Calculated properties

| compound | space group | functional | V/N [Å³ per atom] |
|---|---|---|---|
| KSn<sub>2</sub>Cl<sub>5</sub> | I4/mcm | r2SCAN+rVV10 | 26.9 |